Simulation summary

crystal; space group; system; method; remark; ΔE_f [eV]
RbKBrI; P4/mmm; neutral vacant iodine site (VI), 32-atom cell, μ_i = μ_i(pure element); DFT-r2SCAN; doubtful: it includes the strain energy of another functional's geometry; 3.94